Relaxed structures from a DFT study of the etch step (*Ge)2(*GeCl)GeCl + Cl2(g) → (*Ge)2GeCl2 + *GeCl2 (Cl2 breaking the Ge-Ge dimer bond) on Ge(100)-(2×1), with one Cl on each dimer atom

They can include metastable forms and reference structures, such as a clean host or a free molecule. Learned potentials proposed many of the starting structures, and made any amorphous part.

A slab (Cl10Ge56H16), relaxed in r2SCAN+rVV10 with the first 32 atoms held:
82
Lattice="11.3135 0 0 0 11.3135 0 0 0 27.5" pbc="T T F"
H 3.676 0.848 6.005
H 9.331 0.846 6
H 4.809 1.98 6.005
H 10.467 1.982 6
H 0.846 3.674 6
H 6.505 3.676 6.005
H 1.982 4.811 6
H 7.637 4.809 6.005
H 3.674 6.503 6
H 9.333 6.505 6.005
H 4.811 7.639 6
H 10.465 7.637 6.005
H 0.848 9.333 6.005
H 6.503 9.331 6
H 1.98 10.465 6.005
H 7.639 10.467 6
Ge 2.828 0 6.937
Ge 8.485 0 6.937
Ge 0 2.828 6.937
Ge 5.657 2.828 6.937
Ge 2.828 5.657 6.937
Ge 8.485 5.657 6.937
Ge 0 8.485 6.937
Ge 5.657 8.485 6.937
Ge 1.414 1.414 8.351
Ge 7.071 1.414 8.351
Ge 4.243 4.243 8.351
Ge 9.899 4.243 8.351
Ge 1.414 7.071 8.351
Ge 7.071 7.071 8.351
Ge 4.243 9.899 8.351
Ge 9.899 9.899 8.351
Ge 5.659 0.01 9.741
Ge 8.483 8.475 9.74
Ge 11.296 0.021 9.755
Ge 8.511 2.814 9.757
Ge 2.802 2.851 9.778
Ge 0.027 5.634 9.778
Ge 5.631 5.67 9.757
Ge 2.846 8.464 9.755
Ge 4.237 1.423 11.127
Ge 7.071 4.243 11.094
Ge 9.906 7.062 11.126
Ge 1.415 9.899 11.087
Ge 7.071 9.899 11.136
Ge 9.919 1.436 11.239
Ge 4.224 7.049 11.239
Ge 1.415 4.242 11.297
Ge 2.779 0.025 12.483
Ge 5.723 2.796 12.497
Ge 8.42 5.69 12.495
Ge 0.051 8.46 12.481
Ge 5.612 8.568 12.579
Ge 8.53 11.23 12.578
Ge 11.256 2.872 12.773
Ge 2.887 5.612 12.773
Ge 7.01 1.252 13.905
Ge 7.135 7.233 13.903
Ge 4.112 9.92 13.968
Ge 10.033 9.878 13.966
Ge 1.483 1.411 14.065
Ge 4.453 4.136 14.095
Ge 9.691 4.349 14.092
Ge 1.347 7.074 14.063
Ge 5.127 0.393 15.242
Ge 9.018 8.093 15.239
Ge 3.431 2.264 15.316
Ge 10.714 6.221 15.315
Ge 2.265 8.989 15.279
Ge 0.566 10.808 15.279
Ge 8.226 2.751 15.35
Ge 5.921 5.734 15.351
Cl 9.767 1.898 16.562
Cl 4.387 6.598 16.564
Cl 6.573 2.816 16.829
Cl 7.577 5.664 16.826
Cl 8.559 8.887 17.183
Cl 5.576 10.912 17.188
Cl 2.908 2.748 17.344
Cl 11.239 5.735 17.342
Cl 2.534 8.762 17.406
Cl 0.29 11.032 17.406

A slab (Cl10Ge56H16), relaxed in r2SCAN+rVV10 with the first 32 atoms held:
82
Lattice="11.3135 0 0 0 11.3135 0 0 0 27.5" pbc="T T F"
H 3.676 0.848 6.005
H 9.331 0.846 6
H 4.809 1.98 6.005
H 10.467 1.982 6
H 0.846 3.674 6
H 6.505 3.676 6.005
H 1.982 4.811 6
H 7.637 4.809 6.005
H 3.674 6.503 6
H 9.333 6.505 6.005
H 4.811 7.639 6
H 10.465 7.637 6.005
H 0.848 9.333 6.005
H 6.503 9.331 6
H 1.98 10.465 6.005
H 7.639 10.467 6
Ge 2.828 0 6.937
Ge 8.485 0 6.937
Ge 0 2.828 6.937
Ge 5.657 2.828 6.937
Ge 2.828 5.657 6.937
Ge 8.485 5.657 6.937
Ge 0 8.485 6.937
Ge 5.657 8.485 6.937
Ge 1.414 1.414 8.351
Ge 7.071 1.414 8.351
Ge 4.243 4.243 8.351
Ge 9.899 4.243 8.351
Ge 1.414 7.071 8.351
Ge 7.071 7.071 8.351
Ge 4.243 9.899 8.351
Ge 9.899 9.899 8.351
Ge 2.836 2.828 9.742
Ge 5.669 0.004 9.786
Ge 11.3 0.011 9.754
Ge 8.503 2.799 9.762
Ge 0.004 5.645 9.753
Ge 5.633 5.685 9.752
Ge 2.851 8.464 9.763
Ge 8.459 8.505 9.75
Ge 7.053 4.239 11.082
Ge 9.874 7.075 11.101
Ge 1.419 9.9 11.099
Ge 9.897 1.388 11.239
Ge 4.25 1.451 11.169
Ge 1.429 4.223 11.165
Ge 7.065 9.883 11.241
Ge 4.262 7.081 11.251
Ge 8.475 5.61 12.464
Ge 11.273 8.512 12.461
Ge 2.852 11.281 12.498
Ge 0.081 2.78 12.614
Ge 5.631 2.954 12.565
Ge 2.793 5.647 12.62
Ge 5.703 8.458 12.741
Ge 8.468 11.295 12.705
Ge 9.979 4.306 13.859
Ge 1.348 7.128 13.912
Ge 1.494 1.325 14.015
Ge 6.962 1.479 13.986
Ge 4.212 4.32 14.119
Ge 7.212 6.953 14.069
Ge 9.962 9.846 14.067
Ge 4.207 9.931 14.067
Ge 8.535 2.903 15.18
Ge 10.865 6.13 15.221
Ge 2.276 8.943 15.223
Ge 5.115 0.553 15.301
Ge 3.313 2.331 15.302
Ge 9.094 7.914 15.308
Ge 0.574 10.749 15.295
Ge 5.533 5.906 15.594
Cl 5.314 8.034 16.261
Cl 9.676 1.588 16.432
Cl 7.736 4.276 16.674
Cl 0.059 5.374 17.167
Cl 5.706 0.125 17.325
Cl 2.616 2.573 17.319
Cl 2.303 8.205 17.25
Cl 8.685 8.358 17.369
Cl 0.408 10.941 17.44
Cl 4.882 5.149 17.523
